When a (001) slab of Al₄CoFe₃ [No. 123] (top layer Fe, then Al, Fe, Al and Co) is calculated with r2SCAN meta-GGA, the work function Φ is 4.3 eV.